Calculated properties

GGA-PBE run on V3NbO8 (Cm, #8) (remark: doubtful: it includes the strain energy of another functional's geometry) finished: ΔHf = -2.45 eV/atom
GGA-PBEsol run on Mo7TaN8 (P3m1, #156) (remark: doubtful: it includes the strain energy of another functional's geometry) finished: ΔHf = -0.70 eV/atom
GGA-PBEsol run on Ir8Nb2TaTi (R3m, #160) finished: ΔHf = -0.26 eV/atom
GGA-PBE run on rock-salt scandium(III) nitride (Fm-3m, #225) finished: ΔHf = -1.92 eV/atom [observed: formation enthalpy -75 kcal/mol (298 K)]
GGA-PBEsol run on Ba2GeMoO6 (P4/mmm, #123) (remark: doubtful: it includes the strain energy of another functional's geometry) finished: ΔHf = -2.33 eV/atom
GGA-PBE run on rock-salt lanthanum mononitride finished: ΔHf = -1.27 eV/atom [observed: formation enthalpy -299.4 kJ/mol, or -1.552 eV/atom (298 K)]
PBE+U run on Ni2CoRb3F9 (P63/mmc, #194) finished: ΔHf = -2.65 eV/atom
GGA-PBEsol run on ordered SnZr0.5Ti0.5O3 (Amm2, #38) (remark: doubtful: it includes the strain energy of another functional's geometry) finished: ΔHf = -2.40 eV/atom
SevenNet-0 (machine-learned potential) run on Li2F (P-3m1, #164) finished: ΔHf = -1.82 eV/atom
PBE+U run on Co2Na2KO4 (Fdd2, #43) finished: ΔHf = -1.49 eV/atom
GGA-PBEsol run on Ga9Pb (C2, #5) finished: ΔHf = 0.03 eV/atom
WC run on scandium orthotantalate (ScTaO4) (P-4m2, #115) (remark: doubtful: it includes the strain energy of another functional's geometry) finished: ΔHf = -3.26 eV/atom
DFT-LDA run on ordered MoSe1.5Te0.5 (Pmn21, #31) (remark: doubtful: it includes the strain energy of another functional's geometry) finished: ΔHf = -0.61 eV/atom
revPBE run on B2AsSb (P3m1, #156) finished: ΔHf = 0.24 eV/atom
DFT-LDA run on ordered W0.5Mo0.5O3 (P21/m, #11) finished: ΔHf = -2.47 eV/atom
GGA-PBEsol run on aluminum monophosphide (AlP) (P63/mmc, #194) finished: ΔHf = -0.32 eV/atom [observed: AlP (zinc blende, F-43m): formation enthalpy -167 kJ/mol (298 K)]